We ran HSE06 on the point defect Re_Bi in rhombohedral Bi2Te3 (remark: spin-orbit coupling matters here, and is left out; less sure for a partly filled d or f shell; this method missed its lab check) and found that its charge-state transition level (+1/0) referenced to the VBM is 0.69 eV and its charge-state transition level (+1/0) under the CBM is 0.17 eV.
When the point defect Co_Al in ordered In0.25Al0.75P (space group No. 215) (alloy with an ordered atomic arrangement) is calculated with DD-RSH-CAM (remark: less sure for a partly filled d or f shell; this method missed its lab check), the charge-state transition level (0/-1) referenced to the VBM is 0.35 eV and the charge-state transition level (0/-1) under the CBM is 2.20 eV.
We ran HSE06 on the Y_Al-Y_Al associate in α-Al2O3 (space group No. 167) (ground-state configuration in each charge state) (remark: not checked against measurements) and found that its charge-state transition level (+1/0) referenced to the VBM is 0.60 eV, its pressure coefficient of ε(+1/0) − EV is 1 meV/GPa and its pressure coefficient of EC − ε(+1/0) is 50 meV/GPa.
We ran r²SCAN on an additional Tl atom in porous low-k organosilicate (SiCOH) containing two CH3 groups for every three Si (mean of per-cell minimum-energy sites) (remark: not checked against measurements; the glass is a bond-switching model; inside a band) and found that its charge-state transition level (+2/+1) referenced to the VBM is -0.97 eV.
When the point defect P_O in bixbyite Sc2O3 is calculated with HSE06 (remark: an unsure finite-size correction; the host's gap may be too narrow; not checked against measurements), the charge-state transition level (+7/+5) referenced to the VBM is 1.37 eV and the charge-state transition level (+7/+5) under the CBM is 4.34 eV.
When the point defect F_As in ordered In0.25Al0.75As (space group No. 215) (alloy with an ordered atomic arrangement) is calculated with G₀W₀@r²SCAN + r²SCAN relaxation energies (remark: not converged with the cell's size; not checked against measurements), the charge-state transition level (+2/0) referenced to the VBM is 0.68 eV.
We ran DD-RSH-CAM on the point defect K_Te in alpha-TeO2 (remark: the host's gap may be too wide) and found that its charge-state transition level (+1/-1) referenced to the VBM is 1.61 eV, its charge-state transition level (+1/-1) under the CBM is 3.36 eV, its charge-state transition level (-1/-3) referenced to the VBM is 1.95 eV and its charge-state transition level (-1/-3) under the CBM is 3.02 eV.
When C on O's site next to Sr on Hf's site in HfO2 (space group Pca21) (in its lowest form at each charge) is calculated with DD-r²SCAN (remark: not checked against measurements), the charge-state transition level (0/-1) referenced to the VBM is 3.64 eV, the pressure coefficient of ε(0/-1) − EV is 16 meV/GPa and the pressure coefficient of EC − ε(0/-1) is -5 meV/GPa.
We ran DD-RSH-CAM on S on F's site in alpha-AlF3 (space group R-3c) (remark: the host's gap may be too wide; this method missed its lab check) and found that its charge-state transition level (+3/+1) referenced to the VBM is 6.14 eV and its charge-state transition level (+3/+1) under the CBM is 9.39 eV.
We ran HSE06 on Ba on Ga's site in GaAlSb2 (space group P-4m2) (an ordered alloy) (remark: spin-orbit coupling matters here, and is left out; may be too deep; not checked against measurements) and found that its charge-state transition level (0/-1) referenced to the VBM is 0.34 eV and its charge-state transition level (0/-1) under the CBM is 0.75 eV.
We ran G₀W₀@r²SCAN + r²SCAN+rVV10 relaxation energies on the point defect Nb_Sb in stibnite Sb2S3 (space group No. 62) (Wyckoff 4c, CN = 5 (S), d_avg = 2.70 Å) (remark: less sure for a partly filled d or f shell; not converged with the cell's size; not checked against measurements) and found that its charge-state transition level (+2/+1) referenced to the VBM is 1.20 eV.
When the Zn_Ga-Fe_Ga associate in β-Ga2O3 (space group No. 12) (ground-state configuration in each charge state) is calculated with r²SCAN (remark: not checked against measurements), the charge-state transition level (0/-1) referenced to the VBM is 1.12 eV, the pressure coefficient of ε(0/-1) − EV is 21 meV/GPa and the pressure coefficient of EC − ε(0/-1) is 24 meV/GPa.
We ran DD-r²SCAN on the point defect Tc_Ti in tetragonal SrTiO3 (space group No. 140) (net spin moment: 1 μB for charge +2, 2 μB for charge +1) (remark: depends on the cell's size; may include a distortion of the host itself) and found that its charge-state transition level (+2/+1) referenced to the VBM is 1.54 eV and its charge-state transition level (+2/+1) under the CBM is 2.21 eV.
We ran HSE06 on Ga on Si's site next to Mg on Si's site in 4H-SiC (space group P63mc) (in its lowest form at each charge) (remark: the spin is unsure; not checked against measurements) and found that its charge-state transition level (0/-1) referenced to the VBM is 0.67 eV, its pressure coefficient of ε(0/-1) − EV is 1 meV/GPa and its pressure coefficient of EC − ε(0/-1) is 2 meV/GPa.
We ran r²SCAN with HSE06 band edges on the point defect Ag_B in cubic BAs (remark: less sure for a partly filled d or f shell; a charge may not be stable) and found that its charge-state transition level (-1/-2) referenced to the VBM is 1.55 eV and its charge-state transition level (-1/-2) under the CBM is 0.28 eV.
We ran DD-RSH-CAM on the point defect Mn_i in normal spinel MgAl2O4 (remark: a lower state may be missing; less sure for a partly filled d or f shell; a charge may not be stable; the host's gap may be too wide; this method missed its lab check) and found that its charge-state transition level (-1/-3) referenced to the VBM is 9.12 eV and its charge-state transition level (-1/-3) under the CBM is 0.11 eV.
We ran G₀W₀@r²SCAN + r²SCAN relaxation energies on the point defect Cd_Zr in t-ZrO2 (remark: the host's gap may be too narrow; the carriers probably lie mostly on the host's atoms; not converged with the cell's size; not checked against measurements) and found that its charge-state transition level (0/-2) referenced to the VBM is 1.50 eV.
When the point defect Pt_Mg in ordered Mg0.5Zn0.5O (space group No. 26) (alloy with an ordered atomic arrangement) is calculated with G₀W₀@r²SCAN + r²SCAN relaxation energies (remark: spin-orbit coupling matters here, and is left out; less sure for a partly filled d or f shell; a charge may not be stable; the host's gap may be too narrow; a doubtful quasiparticle; not converged with the cell's size; not checked against measurements), the charge-state transition level (-1/-2) referenced to the VBM is 4.04 eV.
We ran DD-RSH-CAM + a hydrogenic model with r²SCAN's band mass on the point defect Er_Zn in ordered Mg0.125Zn0.875Se (space group No. 216) (ordered alloy, Wyckoff position 4b, coordinated by 4 Se at an average distance of 2.47 Å) (remark: this method missed its lab check; 4f levels left out) and found that its charge-state transition level (+1/0) referenced to the VBM is 3.18 eV and its charge-state transition level (+1/0) under the CBM is 0.02 eV.
When an isolated Mo atom dissolved in sp²-bonded a-BN (mean of per-cell minimum-energy sites) is calculated with HSE06 on r²SCAN geometries (remark: not checked against measurements; the glass is a bond-switching model; the guest binds to a flaw of the glass in some cells; inside a band), the charge-state transition level (+3/+2) referenced to the VBM is -0.69 eV.
When Bi on Ga's site in zinc-blende GaSb (space group F-43m) is calculated with r²SCAN+rVV10 with HSE06 band edges (remark: an unsure finite-size correction; spin-orbit coupling matters here, and is left out), the charge-state transition level (+1/0) referenced to the VBM is 0.48 eV and the charge-state transition level (+1/0) under the CBM is 0.40 eV.
When the point defect Zr_Pb in B1 PbSe is calculated with HSE06 + a hydrogenic model with r²SCAN's band mass (remark: spin-orbit coupling matters here, and is left out; less sure for a partly filled d or f shell; this method missed its lab check), the charge-state transition level (+2/+1) referenced to the VBM is 0.72 eV, the charge-state transition level (+2/+1) under the CBM is 0.00 eV, the charge-state transition level (+1/0) referenced to the VBM is 0.72 eV and the charge-state transition level (+1/0) under the CBM is 0.00 eV.
We ran PBEsol on r²SCAN geometries on an extra Mo atom in amorphous Hf2Si2O5N2 (mean over cells' lowest sites) (remark: not checked against measurements; a learned potential made the glass) and found that its charge-state transition level (+5/+4) referenced to the VBM is 0.33 eV, its charge-state transition level (+4/+3) referenced to the VBM is 0.62 eV and its charge-state transition level (+3/+2) referenced to the VBM is 1.36 eV.
We ran r²SCAN on F on O's site next to Hf on Si's site in α-quartz SiO2 (space group P3221) (net spin 1 μB at charge 0 and 0 μB at charge -1, in a metastable form at charge -1) (remark: it has rearranged away from the named sites; one charge is never the lowest (negative U); this method missed its lab check) and found that its charge-state transition level (0/-1) referenced to the VBM is 3.86 eV and its charge-state transition level (0/-1) under the CBM is 2.74 eV.